First-principles data

[r2SCAN+rVV10] Rh2Ni5Al7 (P2/m, No. 10), neutral rhodium-on-aluminum antisite defect (site 4 of 4), 28 atoms per supercell: DOS near E_F (about ±0.4 eV) = 0.500 states/eV per atom
[OFR2] Sc4Ir3Ag (P4/mmm, No. 123), neutral iridium-site vacancy (8-fold site), 32 atoms per supercell: DOS near E_F (about ±0.4 eV) = 0.573 states/eV per atom
[HSE] SrCaN4 (C2), Eu substituting for Sr, 1 in 4 (remark: doubtful: the cells may be in different spin or electronic states, so their differences needn't come from the stated change): DOS near E_F (about ±0.4 eV) = 0.015 states/eV per atom
[rVV10] HfTi4S10 (P-3m1), neutral Ti interstitial, 60-atom cell: DOS near E_F (about ±0.4 eV) = 0.389 states/eV per atom